First-principles data

| formula | symmetry | system | theory | result | experimental value |
|---|---|---|---|---|---|
| Rh2ZnGe3 | Fmm2 | - | LAK | calculated bandgap 0.00 eV | - |
| Ge7Si5 | P3m1 | - | GFN1-xTB (tight binding) | atomic volume 23.3 Å³/atom | - |
| SrC2 | I4/mmm | with the lattice vectors of BaC2 | HSE06@PBE | calculated E_g^dir 4.004 eV | - |
| rutile SnO2 | P42/mnm | (110) biaxial strain, ε = -1.2% | HSE06@PBE | calculated E_g^dir 2.601 eV | unstrained SnO2 (P42/mnm): band gap = 3.54 eV |
| InGaAl4P6 | P3m1 | - | GGA-PBEsol | atomic volume 21.2 Å³/atom | - |
| ordered HfSn0.5Ge0.5O4 | Cmm2 | - | GGA-PBEsol | static dielectric constant ε_0 21.3 | - |
| Ru3Rh | R-3m | - | GGA-PBE | atomic volume 13.9 Å³/atom | - |
| LiBS2 | R3m | external pressure of 2 GPa | GGA-PBE | direction-averaged hole mass m_h (harmonic mean) 0.798 m₀ | - |